- tetragonal Bi2MgGa in P4/mmm: PET-MAD-S 1.6 (machine-learned potential) (remark: doubtful: the cell and its end members may not have kept one structure) mixing energy relative to GaBi3 and GaMg3 in the Pm-3m structure -67.24 meV per atom